r2SCAN+rVV10 predicts that the band of the O-H stretch of weakly hydrogen-bonded OH bonded to Si (the lower in wavenumber of 2 such; one mode per cell) at the reacting site before the step O-SiMe3* + HfCl4 → O-HfCl3* + SiMe3Cl (earlier: SiMe3(NMe2) binds at O-H and loses NMe2 as HNMe2) on Q³ α-cristobalite SiO₂(101) surface (4.9 SiOH nm⁻²) (computational cell 1.6 nm² in area) (remark: not checked against measurements) has an IR band intensity per simulation cell (electric field along the surface normal) of 15 km/mol.
DFT-PBEsol gives the band of the bend of CH bonded to two C, Pt and Ru (mixed with the C-C stretch of CH bonded to two C, Pt and Ru; the 2nd highest in wavenumber of 8 such; 2 modes per cell) at the reacting site after the step Pt(MeCp)Me3 → C9H15Pt* + H* (Pt(MeCp)Me3 dissociates at a C-H bond of the ring's methyl) on pristine Ru(0001) slab (computational cell 1.0 nm² in area) (remark: not checked against measurements; the product may have lower forms) an IR band intensity per simulation cell (electric field along the surface normal) of 2.5 km/mol.
rev-vdW-DF2 predicts that the band of the Ge-Si stretch of SiH3 bonded to Ge (one mode per cell) at the reacting site after the step Si2H6(g) → SiH3* + SiH3* (at neighbouring atoms of two dimers in one row (bare Si and bare Ge)) on otherwise hydrogen-saturated 2×1 silicon (001) surface (computational cell 2.4 nm² in area) (remark: not checked against measurements; the product may have lower forms; less sure, as it couples to atoms that were held) has an IR band intensity per simulation cell (electric field along the surface normal) of 0.0 km/mol.
DFT-PBEsol gives the band of the O-H stretch of hydrogen-bonded OH bonded to Ga and In (the higher in wavenumber of 2 such; one mode per cell) at the reacting site before the step O-H* + O-SiH2(NEt2)* → (O)2SiH2* + HNEt2 (earlier: SiH2(NEt2)2 binds at O-H and loses NEt2 as HNEt2) on amorphous InGaZnO₄ slab bearing 6.9 OH per square nanometer of surface (computational cell 1.2 nm² in area) (remark: not checked against measurements; one small patch, and a learned potential made the glass; rough, from few k-points) an infrared band strength per cell, summed over the two in-plane axes of 2000 km/mol.